Simulation summary

crystal & space group & system & functional & ionization energy [eV] \\
\hline
ordered Cd$_{0.5}$Hg$_{0.5}$Se$_{0.5}$Te$_{0.5}$ & R3m & (11$\bar{2}$0) surface, 4.5 Å film & PBE+D3 & 5.24 \\